amorphous indium-gallium oxide (1:5 In:Ga), O atom (bonded to 1 In and 2 Ga; 2.37 Å from the defect) at an O vacancy (charge +2; the missing O was bonded to 3 Ga; nearest metals Ga at 1.6 Å, Ga at 2.4 Å, Ga at 3.1 Å, In at 3.3 Å and Ga at 3.6 Å) by HSE06 on r2SCAN geometries (remark: such values missed their lab check; a learned potential made the glass; includes a lasting rearrangement of the glass) -> ¹⁷O quadrupole coupling C_Q (eQV_zz/h) -4.55 MHz
[Hg(C6H5N3)(H2O)5]2+ (solvent: water), distorted octahedral, singlet, ligand bound by 1 ring N, protonated at ring N; ligand, in any protonation state: benzotriazole by ωB97M-V/SMD//B3LYP-D4 with no outer waters -> HOMO energy -9.453 eV, ε_LUMO (orbital may be diffuse) -0.058 eV, Gibbs energy of solvation in a continuum solvent -805.4 kJ mol⁻¹, dipole moment (origin at the center of mass) 6.48 D